Computed values

1. clean (10-10) surface of InN, reaction Ga(C2H5)3(g) → Ga(C2H5)2* + C2H5* (dissociative adsorption; Ga(C2H5)2 goes to the N atom and C2H5 to the In atom) at two top atoms that face each other across a trough (bare In and bare N), 1.61 nm² cell: r2SCAN+rVV10 d_Ga-N (new bond, final state) 1.94 Å, d_C-In (new bond, final state) 2.20 Å
2. wurtzite AlN with Mg on 16.7% of the cation sites and Si on 16.7% of the cation sites, (0001) film at -1% biaxial strain, one quasi-random Al32Mg8Si8N48 cell, lowest unconstrained path found for polarization reversal in 48 formula units: DFT (r2SCAN) (remark: not checked against measurements) transition-state energy for polarization switching, relative to the initial polar state 85.1 meV per formula unit
3. H transfer from adsorbed NH3 to adsorbed acac, giving Hacac* + NH2*, on Ir(100), Hacac: acetylacetone (enol), acac: acetylacetonate: r2SCAN+rVV10//rev-vdW-DF2 (remark: the same calculation in rev-vdW-DF2 missed its lab check) activation barrier with respect to the separately adsorbed reactants 1.01 eV
4. clean rutile GeO2 (110) surface, ordered monolayer of the alcohol C4H10O (R-OH → RO* + H*, R = butyl, H* on a surface anion), 4.2 molecules per nm², 3 per cell: optB88-vdW on rev-vdW-DF2 geometries (remark: not checked against measurements; sensitive to the slab's thickness; protons moved, so the layer isn't quite the equation's product) average reaction energy per adsorbate (uncoated surface and gas as reference, negative = favourable) -1.78 eV
5. rutile TiO2 [P42/mnm], vacancy of O, net spin 1 μB at charge +1 and 2 μB at charge 0: DD-r2SCAN (remark: depends on the cell's size; from an extrapolated curve; such values missed their lab check) lattice relaxation energy in charge state 0, starting from the relaxed structure of charge state +1 0.74 eV, dimensionless Huang–Rhys coupling constant S for the defect relaxing in charge state 0 from its charge +1 geometry 18
6. InGaZnO4 (R3m) with Ta on 6.25% of the Zn sites (7.7×10²⁰ cm⁻³), crystal with Ga and Zn in separate layers, periodic array of neutral dopants, at the undoped r2SCAN lattice, site symmetry m, no spin-orbit coupling: DFT (r2SCAN) (remark: not checked against measurements) Fermi level relative to the conduction band minimum 1.699 eV
7. sublimation 1/2 Mg2(thd)2(dmamp)2(s) → MgC17H33NO3(g), molecular crystal, space group P-1, 1 formula unit per primitive cell: rev-vdW-DF2 (remark: this method missed its lab check on differences between like compounds; this functional's sublimation energies depend on the pseudopotentials) enthalpy change on sublimation at 298 K 202.0 kJ/mol
8. amorphous InGaZnO_x (In/Ga/Zn molar ratio 3/2/1), Ga atom (bonded to 4 O; 3.36 Å from the defect) at an O vacancy (charge +2; the missing O was bonded to 3 In; nearest metals In at 2.0 Å, In at 2.3 Å, In at 2.4 Å, Ga at 3.1 Å and Ga at 3.4 Å): DFT (r2SCAN) (remark: not checked against measurements; a learned potential made the glass; without the cell's charged background, about 0.2 eV higher per unit of positive charge; with the core hole its sign may differ) Ga 1s binding energy shift without final-state effects, relative to the Ga average in the defect-free film -0.04 eV, initial-state chemical shift of the Ga 1s XPS binding energy from the same atom's defect-free value 0.23 eV
9. AlMeCl2 adsorbed on Si(111), with one H on each top Si atom, coverage 0.87 per nm², intact: r2SCAN+rVV10 slab deformation energy 0.05 eV, deformation energy of the adsorbate 0.10 eV, interaction energy between the distorted adsorbate and distorted surface -0.66 eV, nonlocal correlation contribution to the adsorption energy (dispersion) -0.25 eV
10. single interstitial W atom in a-Ru50Ti50, relaxed from the largest voids, mean over sites: PBEsol on r2SCAN geometries (remark: not checked against measurements; a learned potential made the glass) heat of solution relative to bulk W 0.90 eV, saddle-point energy of the lowest-barrier hop relative to bulk W 1.99 eV
11. the reaction AlH3(N(CH3)3)* → AlH2(N(CH3)3)* + H* on Mo(110) precovered with 2.3 acac per nm², 1.75 nm² cell, acac: acetylacetonate: rev-vdW-DF2 (remark: the layer has a lower arrangement that the search missed) length of the breaking Al-H bond in the transition state 2.27 Å, TS imaginary mode frequency with a frozen slab (absolute value) 526 cm⁻¹, net atomic Bader charges summed over the adsorbate in the transition state 0.04 e, ZPE difference between transition state and initial state -0.07 eV
12. hydroxylated α-Al2O3(0001), with 15.3 bridging OH per nm², Cl atom (in Cl2Ti; bonded to Ti; accepting an H bond from O; one of 2 alike) of the adsorbed product of the step O-H* + O-TiCl3* → (O)2TiCl2* + HCl (earlier: TiCl4 binds at O-H and loses Cl as HCl), coverage 0.73 per nm²: HSE06 ΔSCF on r2SCAN+rVV10 geometries (remark: its lab check passed, but had no case like this; the product may have lower forms) binding energy Eb of the chlorine 2p3/2 level with respect to the vacuum level of the surface without adsorbates (calibrated to one measured line) 202.35 eV